DFT results

CaLi2As2 in P-3m1 | BEEF-vdW | volume per atom: 22 Å3/atom